DFT results

a-InGaZnO (In:Ga:Zn = 2:1:2), O atom (bonded to 1 In, 1 Ga and 1 Zn; 3.51 Å from the defect) at an O vacancy (charge 0; the missing O was bonded to 1 Ga and 3 Zn; nearest metals Zn at 1.2 Å, Ga at 1.9 Å, Zn at 2.3 Å, Zn at 2.6 Å and Zn at 3.6 Å) by LAK on r2SCAN geometries (remark: such values missed their lab check; a learned potential made the glass) => C_Q(¹⁷O) 5.01 MHz
near-interface oxygen vacancy at the Al2O3/In0.5Ga0.5As(001) interface with cation termination, 5.8 Å into the amorphous Al2O3 from interface 1, the upper cation-terminated (001) face of In0.5Ga0.5As against Al2O3, total charge 0, reaction: the O vacancy + H2 → 2 H on its cations by HSE06 + transition-state theory with a kT/h prefactor (remark: one path at one site in one model; not checked against measurements) => log10 of the ZPE-corrected reverse rate constant in s⁻¹ at 125 °C -11.4, log10 of the ZPE-corrected reverse rate constant in s⁻¹ at 400 °C -1.2
hydroxylated m-ZrO2(-111) with 4.5 bridging OH per nm², reaction O-Zr(OMe)3* + H2O → O-Zr(OH)(OMe)2* + MeOH (co-reactant's ligand exchange; following O-H* + Zr(OMe)4 → O-Zr(OMe)3* + MeOH; the grafted Zr is bonded to two O of the surface), simulation cell of area 1.33 nm² by rev-vdW-DF2//r2SCAN+rVV10 (remark: r2SCAN+rVV10 missed its lab check on barriers; a higher saddle may lie on the way; the barrier may be largely the molecule's release from another site) => forward barrier from the adsorbed state 0.85 eV, energy of the activated complex with the isolated reactants taken as zero -0.18 eV, reverse energy barrier from the product state before desorption 0.29 eV, overall barrier height including desorption, max(E_j − E_i) over all states i and later states j 1.18 eV
monoclinic HfO2 (P21/c), Os on Hf's site, charge -1, spin 1/2, about C1 symmetry, nucleus: Hf with 7 O at 2.05 to 2.23 Å, 3.16 Å from the atom with the most spin by PBEsol on HSE06 geometries (remark: hardly checked against measurements for such a metal; the isotropic part lacks core polarization) => A_iso(¹⁷⁷Hf) 23.9 MHz, ¹⁷⁷Hf anisotropic hyperfine parameter b (A∥ = a + 2b) 0.63 MHz
bare cubic TaN(100), distorted, C atom (bonded to H and 2 C, and to Ta of the surface; C-C 1.45 to 1.46 Å, C-surface Ta 2.36 Å; one of 2 alike) of intact adsorbed CoCp2, coverage 0.65 per nm² by r2SCAN on r2SCAN+rVV10 geometries (remark: the thin slab distorts; the surface is metastable, as it has a lower form; partly dissociated, with a bond stretched by over 18%) => ground-state q_Bader(C) -0.22 e, Bader charge of C with the core hole (hole charge included) -1.24 e, Bader electrons gained by the adsorbate upon core-hole creation (overestimates the charge transfer) 0.74, CLS_max − CLS_min for C 1s over like atoms (initial state) 0.09 eV
fluorinated bixbyite Y2O3(111), F areal density 3.1 × 10¹⁴ cm⁻², reaction Y(HCOO)2* + F* → Y vacancy + YF(HCOO)2(g) at a top Y atom (originally bonded to 3 O and 3 F), cell area 1.94 nm² by rev-vdW-DF2//r2SCAN+rVV10 (remark: not checked against measurements; a state may be metastable) => E_des of the etch product 6.95 eV
single Ni adatom on single-layer WS2 with its in-plane lattice constant expanded by 1.5% in both directions by DFT (PBEsol) (remark: the same calculation in r2SCAN+rVV10 missed its lab check on metal adatoms) => energy of adsorption from the free atom (negative for stable adsorption) -3.855 eV
single tin adatom on the fluorine-terminated (111) surface of silicon (one fluorine atom per top-layer atom) by r2SCAN+rVV10 (remark: a lower site may have been missed; an idealized termination) => nearest F neighbor distance in the transition-state geometry of the most favorable hop 2.47 Å, Δz from the clean surface's topmost atom, at the saddle point of the hop with the lowest activation energy 0.79 Å, magnitude of the adatom's Hirshfeld spin moment at the transition state of the lowest-barrier hop 0.07 Bohr magnetons
AlTi (P4/mmm), unsupported 2.31-nm-thick nanosheet with (111) faces, made, slab of 10 atomic layers, T = 300 K, current in the [11-2] direction, Miller indices based on the 4-atom cell by RPBE on rescaled r2SCAN geometries (remark: not checked against measurements; a lower magnetic state may have been missed; functionals differ widely on its moments) => Sharvin conductance per width G_Sh/W at a Fermi-level offset of -0.2 eV 15.1 G₀/nm, Sharvin conductance per width G_Sh/W at a Fermi-level offset of -0.1 eV 14.1 G₀/nm, Sharvin conductance per width G_Sh/W at a Fermi-level offset of +0.1 eV 14.0 G₀/nm, Sharvin conductance per width G_Sh/W at a Fermi-level offset of +0.2 eV 14.9 G₀/nm
amorphous Ga-Zn-O with Ga:Zn = 1:5, 12 O atoms (those within 4 Å of the defect) at interstitial H (charge -1; as H on metal; nearest metals Zn at 1.6 Å, Zn at 1.8 Å, Zn at 3.1 Å, Zn at 3.2 Å and Ga at 3.3 Å) by r2SCAN meta-GGA (remark: not checked against measurements; a learned potential made the glass; usually not the lowest form at this charge; without the cell's charged background, about 0.2 eV higher per unit of positive charge) => average O 1s XPS binding-energy shift (initial-state approximation, referenced to the same atoms without the defect) -0.07 eV
the aqueous oxidation of the In-P bond of In(OH)2(H2O)-PH2 (a cluster model of InP) by H2O2, 4 further explicit waters, etchant at 1 mol/L, multistep oxidation by ωB97M-V/SMD//B3LYP-D4 (remark: this method missed its lab check; probably too high, as this functional overestimates saddles with a long O-O bond; includes the metal's uptake of water; the metal may hold too few waters) => electronic energy of the first transition state relative to the separated reactants (P-O forms, O-O breaks and 2 H transfers) 48.2 kJ/mol
the transition state of the gas-phase oxidative addition Ru(cod)(CO)2 + SiH2Cl2 → RuH(SiHCl2)(cod)(CO)2, singlet path; cod: 1,5-cyclooctadiene by ωB97X-D3(BJ) => Si···H separation in the bond undergoing cleavage 1.47 Å, Mayer bond order of the breaking Si–H bond 0.92, Ru-Si distance (forming bond) 3.55 Å, Mayer bond order between the bond-forming Ru and Si atoms 0.07, Ru-H distance (forming bond) 3.20 Å, Mayer bond order between the bond-forming Ru and H atoms 0.00
Si3H8* → SiH3SiH2SiH2* + H* on the Si-terminated NiSi2(111) surface with 7.8 CO/nm² preadsorbed, A = 1.15 nm² by harmonic transition-state theory on optB88-vdW//rev-vdW-DF2 (remark: the same calculation in rev-vdW-DF2 missed its lab check on clean surfaces' barriers; the layer has a lower arrangement that the search missed; the surface itself rearranges; counts from the reactant's rearranged layer; the top may be too high, as its layer is in a higher form than the reactant's; the layer is metastable; any barrier to entering the layer is left out) => log10 of the reactive sticking coefficient at 300 °C, neglecting site blocking by the layer -5.2
rutile SnO2 (P42/mnm), Os on Sn's site, net spin 1 μB at charge +3 and 0 μB at charge +2 by HSE06 hybrid DFT (remark: such values missed their lab check) => luminescence band width at 0 K for capture of an electron by the defect with charge +3 0.45 eV
β-Si3N4(0001) with 6.0 NH2 and 6.0 NH per nm², etch step (*N)2(*NH)Si(OCH3) + HCl(g) → (*N)2SiCl(OCH3)···*NH2 (HCl adding across the Si-N back bond (to *NH)), 1.50 nm² cell by r2SCAN+rVV10 => E_HOMO (slab, before reaction, vs. vacuum) -4.30 eV, energy of the lowest unoccupied state of the initial slab, referenced to vacuum -0.53 eV
reactant adduct in the vapor-phase ligand-exchange step HfHF3 + BH3 → HfH2F2 + BH2F, in the singlet electronic state by r2SCAN-D4//ωB97X-D3(BJ) (remark: not checked against measurements) => relative enthalpy ΔH at 298 K (isolated reactants taken as zero) -215.0 kJ/mol
CTa (Fm-3m), under (110)[1-10] shear, all other stress components relaxed by r2SCAN meta-GGA => lowest Christoffel eigenvalue ρv² over all propagation directions at 7% shear strain 155.2 GPa
amorphous In-Ga-O with In:Ga = 2:1, O atom (bonded to 2 In and 1 Ga; to 2 In and 2 Ga without the defect; 3.26 Å from the defect) at two interstitial H from a split H2 (charge 0; as one H on metal and a hydroxyl; the metals nearest to either H are In at 1.7 Å, Ga at 2.5 Å, In at 2.7 Å, In at 2.8 Å and In at 3.0 Å) by r2SCAN meta-GGA (remark: not checked against measurements; a learned potential made the glass; with the core hole its sign may differ) => initial-state O 1s binding energy relative to the average for oxygen in the defect-free film -0.30 eV, initial-state chemical shift of the O 1s XPS binding energy from the same atom's defect-free value -0.15 eV
zinc-blende InP, cadmium-phosphorus pair (Cd_In–P_In), charge +1, Cs symmetry, local vibrational mode: the 5th highest of 9 found about its light atoms, mostly of atoms other than the defect's P, in a phonon gap by r2SCAN meta-GGA (remark: its lab check passed, but had no case like this; further local modes may be missing) => harmonic wavenumber 258 1/cm
amorphous SiO2 with a surface OH density of 4.1 nm⁻², band of the bend of CH bonded to two C and Hf (the 6th highest in wavenumber of 6 such; 3 modes per cell) at the reacting site after the step O-H* + (O)2Hf(C5H5)(NMe2)* → (O)3Hf(C5H5)* + HNMe2 (earlier: HfCp(NMe2)3 binds at O-H and loses NMe2 as HNMe2, then the grafted group loses NMe2 as HNMe2 to another O-H), simulation cell of 1.5 nm² by DFT (PBEsol) (remark: not checked against measurements; one small patch, and a learned potential made the glass; the product may have lower forms) => surface-normal component of the infrared intensity per cell 110 km/mol
α-In2Se3-type AlGaSeTe2 monolayer, atomic planes Te/Al/Se/Ga/Te from bottom to top, polarization-flipped form, relaxed in-plane lattice, relative to polar (tetrahedral site at bottom) by DFT-LDA (remark: not checked against measurements; the gap closes away from the polar form, so it's sensitive to the k-mesh; the polar form is unstable) => ΔE relative to the polar phase -386.98 meV per 5-atom cell
AlMo3 (Pm-3n), free-standing [110] nanowire (d = 0.81 nm), 24-atom Al6Mo18 repeat unit, axial transport at 300 K by RPBE on rescaled r2SCAN geometries (remark: not checked against measurements; functionals differ widely on its moments; its moments gain little, and may vanish with more k-points) => Sharvin conductance 2.07 G₀, area-normalized ballistic conductance 0.304 ×10¹⁵ S/m², conductance per unit cross section relative to bulk in the ballistic limit 0.622, relative conductivity σ/σ_bulk (constant-τ approximation, same τ for both) 0.152
gas-phase reaction SiI2(CH3)(N(CH3)2) + HI → SiI3N(CH3)2 + CH4 by PBE0-D3(BJ)//ωB97X-D3(BJ) => enthalpy change of the reaction at 298 K -66.4 kJ/mol
argutite (GeO2), technetium substitutional on germanium, charge +2, spin 1/2, about D2h symmetry, nucleus: Ge with 6 O at 1.84 to 1.92 Å, 2.96 Å from the atom with the most spin, mean of 2 alike by HSE06 hybrid DFT (remark: the isotropic part lacks core polarization) => germanium-73 hyperfine tensor eigenvalue closest to zero -30.5 MHz, ⁷³Ge hyperfine principal value A_2 (ordered by magnitude) -30.8 MHz, principal ⁷³Ge HFCC of greatest magnitude -34.5 MHz